- TlIn₄I₅ [Immm, No. 71], neutral indium vacancy defect (site 2 of 2), 30-site supercell, all Δμ = 0 relative to the elemental phases: PET-OMat-S (machine-learned potential) defect formation energy 0.41 eV
- Cd₄SSeTe₂ [P4̄m2, No. 115], neutral selenium vacancy defect, 32-site supercell, all Δμ = 0 relative to the elemental phases: vdW-DF2 (remark: doubtful: it includes the strain energy of another functional's geometry) defect formation energy 1.69 eV